monoclinic Ge2H6Zn in P2_1/c, No. 14; r2SCAN+D3(BJ); Ge-site bond length averaged over the 3 nearest neighbours: 1.540 angstrom
monoclinic GeH3F in P2_1/c, No. 14; HSE06+D3; Ge-site bond length averaged over the 3 nearest neighbours: 1.512 angstrom